Calculated properties

We ran optPBE-vdW on tetragonal Ga<sub>2</sub>GeTe (I-42d) ((001)-plane biaxial strain: +2%) and found that its strain energy per atom is 4.640 meV per atom and its average in-plane stress (σ<sub>xx</sub> + σ<sub>yy</sub>)/2 (tensile > 0) is 1.316 GPa.
When Pb3ZnSTe2Se (Pm) (+2.4% uniaxial strain along [001]) is calculated with r2SCAN, the strain energy per atom is 1.440 meV per atom and the stress along the uniaxial loading direction (positive for tension) is 0.599 GPa.
When rhombohedral SiGe (R-3m) ((0001)-plane biaxial strain: -1.5%) is calculated with Tersoff (force field), the strain energy per atom is 6.124 meV per atom and the average in-plane stress (σ<sub>xx</sub> + σ<sub>yy</sub>)/2 (tensile > 0) is -3.135 GPa.
When tetragonal SnGeSi<sub>4</sub> (I-4m2) ([110], [001] shear strain component = +3.6%) is calculated with WC, the strain energy per atom is 5.488 meV per atom and the τ<sub>shear</sub> is 2.159 GPa.
When rhombohedral Pb<sub>3</sub>CdS<sub>2</sub>Se<sub>2</sub> (R3m) ([11-20], [1-100] shear strain component = +2.4%) is calculated with PET-MAD-S 1.6 (machine-learned potential), the strain energy per atom is 0.709 meV per atom and the τ<sub>shear</sub> is 0.376 GPa.
We ran r2SCAN+D3(BJ) on Ca3SiO (Imma) (-2% biaxial strain in the (001) plane) and found that its strain energy per atom is 8.195 meV per atom and its average in-plane stress (σ<sub>xx</sub> + σ<sub>yy</sub>)/2 (tensile > 0) is -3.304 GPa.
When HfSeH2 (R-3m) (-2% biaxial strain in the (0001) plane) is calculated with MACE-MPA-0+D3(BJ) (machine-learned potential), the strain energy per atom is 9.017 meV per atom and the average in-plane stress (σ<sub>xx</sub> + σ<sub>yy</sub>)/2 (tensile > 0) is -5.982 GPa.
We ran PBEsol on monoclinic Ag<sub>2</sub>ZnSiS<sub>4</sub> (Pc) (uniaxially strained by -3% along [001]) and found that its strain energy per atom is 3.173 meV per atom and its stress along the uniaxial loading direction (positive for tension) is -1.608 GPa.